Calculated properties

an isolated pair of neutral Si and Lu atoms, lowest electronic state found, spin-unrestricted / scalar-relativistic CCSD(T) (remark: unlike r2SCAN's) / net number of unpaired electrons at 0.6 Å: 1
the reaction Mo(NH)(PF3)2* → MoN(PF3)2* + H* on Mo/N-terminated β-Mo2N(001) / RPBE//rev-vdW-DF2 (remark: this method puts whole depositions too far uphill) / energy of reaction with all species adsorbed separately: 0.49 eV
otherwise clean (10-10) surface of GaN subjected to −3.0% strain in the surface plane, reaction H* + H* → H2(g) (recombinative desorption) at two bonded surface atoms (Ga-H and N-H), in-plane supercell area 1.24 nm² / RPBE//r2SCAN+rVV10 (remark: not checked against measurements) / reaction energy to the separated products: 1.62 eV / ΔEr to the adsorbed product state, prior to desorption: 1.68 eV / desorption energy E_des (gaseous product): -0.06 eV
non-crystalline HfO2 with 6.7 surface OH groups per square nanometer, reaction [C6H6N]* + HfCp2Cl2 → Cl* + [C6H6N]Hf(C5H5)2Cl (HfCp2Cl2 = dichlorobis(cyclopentadienyl)hafnium) at a full inhibitor layer of aniline (bound by aniline + OH* → C6H6N* + H2O; 4.2 per nm²), less one molecule per cell,, in-plane cell area 1.19 nm² / r2SCAN+rVV10 (remark: not checked against measurements; from a constrained structure, not a true saddle; one patch of a glass that a learned potential made) / apparent barrier (transition state vs. separated reactants): 1.28 eV / activation barrier relative to the adsorbed state: 2.18 eV
bare ruthenium(0001), RuO4 adsorbed on a full inhibitor layer of methanesulfonic acid (bound by MeSO3H → CH3SO3* + ½ H2; 5.7 per nm²), less one molecule per cell,, in-plane cell area 1.57 nm² / transition-state theory on rev-vdW-DF2//r2SCAN+rVV10 (remark: not checked against measurements; its electronic state is in doubt; with estimated vibrations) / Arrhenius desorption activation energy of the intact molecule at 250 °C: 2.70 eV / log10 k_des (k_des in s⁻¹) for desorption of the intact molecule at 150 °C: -14.5 / log10 k_des (k_des in s⁻¹) for desorption of the intact molecule at 250 °C: -8.3 / log10 k_des (k_des in s⁻¹) for desorption of the intact molecule at 350 °C: -4.1
isolated neutral Ne–Ni atom pair, lowest electronic state found, classical scattering, repulsive part of the potential, Ne projectile on a stationary Ni target, lab-frame energy / scalar-relativistic r2SCAN (remark: not checked against measurements) / nuclear stopping cross section per target atom at a projectile energy of 134 eV: 128 eV Å² / nuclear stopping cross section per target atom at a projectile energy of 403 eV: 218 eV Å² / nuclear stopping cross section per target atom at a projectile energy of 1344 eV: 347 eV Å² / nuclear stopping cross section per target atom at a projectile energy of 4031 eV: 484 eV Å²
gaseous Mg(NCO)2 / PBE0-D3(BJ) / Mg-L bond length (L bound through N): 1.861 Å / intrinsic atomic orbital charge on the central Mg: 1.69 e / q(Mg) of the central atom from Bader analysis: 1.76 e
aqueous species VCl(H2O)5⁺, octahedral, spin multiplicity 4 / B3LYP-D4/C-PCM with 12 explicit outer waters / mean length of the V–Cl bonds: 2.565 Å / mean V–O(aqua) distance: 2.169 Å / total number of HBs donated to the outer solvating waters: 10 / no. of H-bonds accepted from outer H₂O: 6